## ordered Mg0.25Cd0.75Se [R3m]
mTASK results
calculated VBM–CBM gap: 2.59 eV

## Sb3Al2N5 [I-4m2]
PET-OMat-S (machine-learned potential) results
remark: without LO-TO splitting
ω_max(Γ): 668 cm^-1